Calculated properties

ScAlMoO6 (P312) by r²SCAN+U -> mass per unit volume 4.56 g/cm³, energy relative to the most stable decomposition products 85 meV atom⁻¹
rubidium hexachloroplatinate (Rb2PtCl6) (Fm-3m) by r²SCAN+rVV10 -> mass per unit volume 4.06 g/cm³, energy relative to the most stable decomposition products -184 meV atom⁻¹, E_coh per atom 3.29 eV per atom [measured: density = 3.94 g/cm³ (cubic, 291 K)]
K2Li3TlO4 (P-1) by DFT (r2SCAN) -> mass per unit volume 4.44 g/cm³, energy relative to the most stable decomposition products 13 meV atom⁻¹, E_coh per atom 3.54 eV per atom
Mg3OsH8 (C2) by DFT (r2SCAN) -> mass per unit volume 4.12 g/cm³, E_coh per atom 2.98 eV per atom
BaSrPdO3 (Imm2) by DFT (r2SCAN) -> mass per unit volume 6.44 g/cm³, E_coh per atom 4.97 eV per atom
zinc metavanadate (ZnV2O6) (R3) by DFT (r2SCAN) -> mass per unit volume 4.49 g/cm³, energy relative to the most stable decomposition products 94 meV atom⁻¹, E_coh per atom 5.34 eV per atom [measured: ZnV2O6 (C2): density = 4.38 g/cm³ (single crystal, X-ray density)]
Cs3CuPdS4 (Cmcm) by DFT (r2SCAN) -> mass per unit volume 4.05 g/cm³, energy relative to the most stable decomposition products 33 meV atom⁻¹, E_coh per atom 3.35 eV per atom
La2MgO4 (P42/ncm) by DFT (r2SCAN) -> mass per unit volume 6.30 g/cm³, energy relative to the most stable decomposition products 33 meV atom⁻¹, E_coh per atom 6.44 eV per atom
Sb4Te3 (R3m) by rev-vdW-DF2 -> mass per unit volume 6.23 g/cm³, N(EF) 0.025 per eV per atom
BaZnS2 (Cmc21) by r²SCAN+rVV10 -> mass per unit volume 4.54 g/cm³, E_coh per atom 4.22 eV per atom
MoO3·H2O (Cmc21) by r²SCAN+D4 -> mass per unit volume 3.65 g/cm³, energy relative to the most stable decomposition products 10 meV atom⁻¹ [measured: H2MoO4 (phase not stated): density = 3.112 g/cm³]
SrGa2I4 (C2/m) by r²SCAN+rVV10 -> mass per unit volume 4.62 g/cm³, energy relative to the most stable decomposition products 75 meV atom⁻¹, E_coh per atom 2.96 eV per atom
PbGa2Br4 (Cmmm) by r²SCAN+rVV10 -> mass per unit volume 4.74 g/cm³, energy relative to the most stable decomposition products 123 meV atom⁻¹, E_coh per atom 2.85 eV per atom
Ag2ZrTeO6 (R-3) by DFT (r2SCAN) -> mass per unit volume 7.16 g/cm³, energy relative to the most stable decomposition products 2 meV atom⁻¹, E_coh per atom 4.67 eV per atom
Na5SnTe (P63/mmc) by DFT (r2SCAN) -> mass per unit volume 2.69 g/cm³, energy relative to the most stable decomposition products 58 meV atom⁻¹, E_coh per atom 2.11 eV per atom, N(EF) 0.35 per eV per atom
MgCd2 (Pnma), NM calculation by DFT (r2SCAN) -> mass per unit volume 6.52 g/cm³, E_coh per atom 1.34 eV per atom, N(EF) 0.336 per eV per atom